First-principles data

Within ωB97M-V//ωB97X-D3(BJ), the reactant complex of the gas-phase insertion AlH(CH3)2 + GeH2 → Al(GeH3)(CH3)2 (singlet) (remark: not checked against measurements) is found to have an enthalpy relative to the separated reactants at 298 K of -115.7 kJ/mol.
Within PBE0-D3(BJ)//ωB97X-D3(BJ), the reactant-side complex (gas-phase protolysis, NbF4I + HI → NbF3I2 + HF) (multiplicity: singlet) (remark: not checked against measurements) is found to have an enthalpy relative to the separated reactants at 298 K of -16.6 kJ/mol.
the reactant complex of the gas-phase protolysis Ru(Me-amd)2(CO)2 + H2O2 → Ru(Me-amd)(OOH)(CO)2 + HMe-amd (singlet; HMe-amd: N,N'-dimethylacetamidine, Me-amd: N,N'-dimethylacetamidinate) was studied in ωB97M-V//ωB97X-D3(BJ) (remark: not checked against measurements), where its enthalpy relative to the separated reactants at 298 K equals -34.9 kJ/mol.
the pre-reactive complex for gas-phase ligand exchange between Sc(C2H5)Cl2 and Zn(C2H5)2 to form Sc(C2H5)2Cl and Zn(C2H5)Cl (multiplicity: singlet) was studied in PBE0-D3(BJ)//ωB97X-D3(BJ) (remark: not checked against measurements), where its enthalpy relative to the separated reactants at 298 K equals -122.6 kJ/mol.
the reactant-side complex (gas-phase protolysis, In(OH)F2 + H2O → In(OH)2F + HF) (multiplicity: singlet) was studied in PBE0-D3(BJ)//ωB97X-D3(BJ) (remark: not checked against measurements), where its enthalpy relative to the separated reactants at 298 K equals -83.5 kJ/mol.
Within PW6B95-D3(BJ)//ωB97X-D3(BJ), the reactant-side complex (gas-phase protolysis, Mo(OH)3F3 + H2O → Mo(OH)4F2 + HF) (multiplicity: singlet) (remark: not checked against measurements) is found to have an enthalpy relative to the separated reactants at 298 K of -44.4 kJ/mol.
the reactant-side complex (gas-phase protolysis, Rh(CH3O)2Cl + CH3OH → Rh(CH3O)3 + HCl) (multiplicity: singlet) was studied in PBE0-D3(BJ)//ωB97X-D3(BJ) (remark: not checked against measurements), where its enthalpy relative to the separated reactants at 298 K equals -53.9 kJ/mol.
Within PBE0-D3(BJ)//ωB97X-D3(BJ) (ωB97X-V for some structures), the reactant complex of the gas-phase silylation Ni(acac)2 + SiH2Cl2 → Ni(SiHCl2)(acac) + Hacac (triplet; Hacac: acetylacetone (enol), acac: acetylacetonate) (remark: not checked against measurements; a ground state's spin is unsure) is found to have an enthalpy relative to the separated reactants at 298 K of -31.0 kJ/mol.
Within ωB97M-V//ωB97X-D3(BJ), the reactant complex of the gas-phase ligand exchange WH2Cp2 + Al(N(CH3)2)3 → WH(N(CH3)2)Cp2 + AlH(N(CH3)2)2 (multiplicity: singlet) (remark: not checked against measurements) is found to have an enthalpy relative to the separated reactants at 298 K of -63.0 kJ/mol.
the reactant complex of the gas-phase ligand exchange Hf(N(CH3)2)4 + AlH(CH3)2 → HfH(N(CH3)2)3 + Al(N(CH3)2)(CH3)2 (singlet) was studied in ωB97M-V//ωB97X-D3(BJ) (remark: not checked against measurements), where its enthalpy relative to the separated reactants at 298 K equals -122.3 kJ/mol.
Within PBE0-D3(BJ)//ωB97X-D3(BJ), the reactant complex of the gas-phase ligand exchange MoCp2Cl2 + AlH3 → MoHCpCl2 + AlH2Cp (multiplicity: singlet) (remark: not checked against measurements) is found to have an enthalpy relative to the separated reactants at 298 K of -112.0 kJ/mol.
Within ωB97M-V//ωB97X-D3(BJ), the prereactive complex in the gas-phase abstraction reaction of YCl3 with CH3 forming YCl2 and CH3Cl (total electron spin 1/2) (remark: not checked against measurements) is found to have an enthalpy relative to the separated reactants at 298 K of -49.7 kJ/mol.
Within r2SCAN-D4//ωB97X-D3(BJ), the product complex of the gas-phase protolysis Hf(N(CH3)2)4 + (CH3)3CNH2 → Hf((CH3)3CNH)(N(CH3)2)3 + HN(CH3)2 (singlet) (remark: not checked against measurements) is found to have an enthalpy relative to the separated reactants at 298 K of -59.3 kJ/mol.
the reactant complex of the gas-phase abstraction Ru(PhEt)(chd) + F → Ru(cyclo[C(CHCH3)CHCHCHCHCH])(chd) + HF (doublet; PhEt: ethylbenzene, chd: 1,3-cyclohexadiene) was studied in PBE0-D3(BJ)//ωB97X-D3(BJ) (remark: not checked against measurements), where its enthalpy relative to the separated reactants at 298 K equals -231.6 kJ/mol.
Within PBE0-D3(BJ)//ωB97X-D3(BJ), an intermediate of the gas-phase ligand exchange Ni(tmeda)Cl2 + AlI3 → Ni(tmeda)ClI + AlClI2 (triplet, with both the old and the new bonds; tmeda: tetramethylethylenediamine) (remark: not checked against measurements) is found to have an enthalpy relative to the separated reactants at 298 K of -137.9 kJ/mol.
Within PBE0-D3(BJ)//ωB97X-D3(BJ), the pre-reaction complex of the gas-phase oxidative addition Mo(CH2CHCHCH2)2 + NH3 → MoH(CH2CHCHCH2)2(NH2) (triplet multiplicity) (remark: not checked against measurements) is found to have an enthalpy relative to the separated reactants at 298 K of -79.4 kJ/mol.